r²SCAN ΔSCF predicts that a Zn atom (neighbours O at 1.97, 1.98, 2.09 and 2.12 Å; nearest metal Zn at 3.03 Å) in underdense amorphous InGaZnO₄ of density 5.24 g/cm³ (melt-quench model no. 6, without defects) (remark: not checked against measurements; a learned potential made the glass) has a XPS chemical shift ΔE_b of the Zn 2p level relative to its mean in the defect-free film of 0.22 eV.